Computed values

crystal	symmetry	system	theory	remark	A$_{iso}$(⁵⁹Co) [MHz]	b(⁵⁹Co) (defined by A$_∥$ = a + 2b) [MHz]
rutile tin(IV) oxide	P4$_2$/mnm	Co$_{Sn}$, charge -1, spin 2, about D2h symmetry, nucleus: Co with 6 O at 2.01 to 2.04 Å, part of the defect and with the most spin	DD-PBE0 on HSE06 geometries	transition-metal guests' couplings missed their lab check; the orbital term is left out, and may be large	-172	46.9